compound; case; theory; remark; result
clean, fully strained Si0.5Ge0.5(001)-2×1, lattice-matched in plane to Si (strain −2.0%); reaction SiH4(g) → SiH3* + H* (dissociative adsorption) at the two atoms of one dimer (bare Si and bare Si), lateral cell area of 2.36 nm²; r2SCAN+rVV10; one random arrangement of the alloy; "TS distance between the two Si atoms that become bonded 2.76 Å; transition-state interatomic distance of the H–Si bond made in the reaction 1.60 Å; TS bond length of the Si–H bond that is cleaved 1.73 Å; lower limit of the transition-state imaginary frequency 189 cm^-1"
hydroxylated α-Al2O3(0001), with 15.3 bridging OH per nm²; "band of the bend of OH bonded to two Al (the 2nd highest in wavenumber of 3 such; 2 modes per cell) at the reacting site before the step O-H* + SiMe2(NMe2)2 → O-SiMe2(NMe2)* + HNMe2, 1.4 nm² cell"; GGA-PBEsol; "such values missed their lab check in r2SCAN+rVV10; less sure, as it couples to atoms that were held"; intensity-weighted band center in the harmonic approximation 779 cm^-1
amorphous phase of MgAl2O4; reaction Mg-O + H2O → Mg-OH + H-O of one molecule with one Mg-O bond, at one typical 2.05 Å bond of the attacked MgO5 unit, leaving-group O attached to 3 Al and 1 Mg, its other bonds at 96°, 111° and 114° to this one; rev-vdW-DF2 on r2SCAN+rVV10 geometries; "barely checked against measurements; a learned potential made the glass; other bonds change too; probably about 0.2 eV too low, to judge by coupled cluster on molecules; the search is unsure in glasses with a metal; the attacked bond doesn't fully break"; E(TS) − E(free molecule) − E(empty glass) 1.24 eV
amorphous SiO2 with 4.1×10¹⁴ OH/cm²; "reaction [C8H17O3P]H* + RuO4 → [C8H17O3P]ORuO2(OH)* at a full inhibitor layer of octylphosphonic acid (bound by OctPO3H2 + OH* → PC8H18O3* + H2O; 4.1 per nm²), less one molecule per cell,, at a gas pressure of 10 Pa, in a 1.45 nm² simulation cell"; transition-state theory on optB88-vdW//r2SCAN+rVV10; "not checked against measurements; an unconfirmed saddle; one patch of a glass that a learned potential made; the reference layer relaxed to a lower form; the slab has a lower form; with estimated vibrations"; "log10 of the site-normalised net rate (s⁻¹) at 150 °C, parallel reactions not considered -7.0; log10 of the site-normalised net rate (s⁻¹) at 250 °C, parallel reactions not considered -5.5; log10 of the site-normalised net rate (s⁻¹) at 350 °C, parallel reactions not considered -5.2"